Computed values

| formula | space group | system | theory | isomer shift against CaSnO3 or SnO2 (Sn) [mm/s] | quadrupole splitting (Sn) [mm/s] | field gradient Vzz (Sn) [×10²¹ V/m²] | field gradient's asymmetry (Sn) |
|---|---|---|---|---|---|---|---|
| Sr$_2$Sn(Se$_4$)(OH)$_6$·6H$_2$O | P-1 | Sn-119 Moessbauer spectrometry | r2SCAN+rVV10 | 0.06 | 0.29 | -3.19 | 0.75 |
| Rh$_4$Zn$_3$Sn | R-3m | Sn-119 Moessbauer spectrometry | r²SCAN | 1.28 | -0.01 | 0.104 | 0.00 |
| SrMgPdSn$_2$ | I-4m2 | Sn-119 Moessbauer spectrometry | r²SCAN | 1.87 | 0.94 | -10.9 | 0.49 |
| Ag$_2$CdSnTe$_3$S | Cm | Sn-119 Moessbauer spectrometry | r2SCAN+rVV10 | 1.84 | 0.17 | -1.79 | 0.91 |
| La$_4$CoSnBi | Cmcm | Sn-119 Moessbauer spectrometry | r²SCAN | 1.86 | 0.29 | -3.50 | 0.07 |
| MgInSn$_2$ | P4/mmm | Sn-119 Moessbauer spectrometry | r²SCAN | 2.71 | -0.66 | 7.77 | 0.44 |
| Pd$_2$AuSn$_2$ | P-3m1 | Sn-119 Moessbauer spectrometry | r²SCAN | 1.99 | 0.79 | -9.59 | 0.00 |
| Sc$_3$RhIn$_3$Sn$_2$ | P-62m | Sn-119 Moessbauer spectrometry | r²SCAN | 1.75 | 0.93 | -11.3 | 0.00 |
| Nb$_2$NiRuSn$_2$ | I-42d | Sn-119 Moessbauer spectrometry | r²SCAN | 1.47 | 0.28 | 2.93 | 0.98 |
| ordered RbAlSn$_{0.5}$Si$_{0.5}$ | P4mm | Sn-119 Moessbauer spectrometry | r²SCAN | 2.04 | 0.38 | -4.59 | 0.00 |
| Au$_5$SnSb$_2$ | P2$_1$/m | Sn-119 Moessbauer spectrometry | r²SCAN | 2.28 | 0.69 | -7.59 | 0.75 |
| GaSnO$_2$Cl | P2$_1$/m | Sn-119 Moessbauer spectrometry | r2SCAN+rVV10 | 3.25 | 1.56 | -18.6 | 0.30 |
| MgRuSn$_4$ | I4/mcm | Sn-119 Moessbauer spectrometry | r²SCAN | 2.11 | 0.80 | -8.94 | 0.70 |
| Ag14Sn2Se9 | P-1 | 119Sn Mössbauer spectrum | r²SCAN | 3.33 | 0.89 | -9.88 | 0.76 |
| Y$_2$RuSnC | P4/mmm | Sn-119 Moessbauer spectrometry | r²SCAN | 2.02 | 1.25 | -15.1 | 0.00 |
| ilmenite-type CaSnO$_3$ | - | Sn-119 Moessbauer spectrometry | r²SCAN | 0.19 | -0.26 | 3.14 | 0.00 |
| MnZnSn$_4$ | I4/mcm | Sn-119 Moessbauer spectrometry | r²SCAN | 2.46 | -0.73 | 7.97 | 0.83 |
| Ni12Al3Sn | P4/mmm | 119Sn Mössbauer spectrum | r²SCAN | 1.43 | -0.22 | 2.64 | 0.00 |
| CaCdSnO$_4$ | Imma | Sn-119 Moessbauer spectrometry | r²SCAN | 0.25 | 0.95 | -10.5 | 0.80 |
| MnIn$_2$SnCl$_6$ | R-3 | Sn-119 Moessbauer spectrometry | r2SCAN+rVV10 | 4.34 | -0.30 | 3.65 | 0.05 |
| MgSnF$_4$ | P-1 | Sn-119 Moessbauer spectrometry | r²SCAN | 3.82 | 1.63 | -19.5 | 0.23 |
| SnO2Se2Cl8 | C2/c | 119Sn Mössbauer spectrum | r2SCAN+rVV10 | 0.54 | -0.21 | 2.35 | 0.77 |
| LaPdAuSn | P-6m2 | 119Sn Mössbauer spectrum | r²SCAN | 1.82 | -0.86 | 10.4 | 0.00 |
| Ca8Sn2Bi | C2/m | 119Sn Mössbauer spectrum | r²SCAN | 1.84 | -0.55 | 6.45 | 0.39 |